DFT results

Q: What does HSE06 give for B4AsSb3 [Amm2]?
A: The calculated Eg (direct) is 1.265 eV.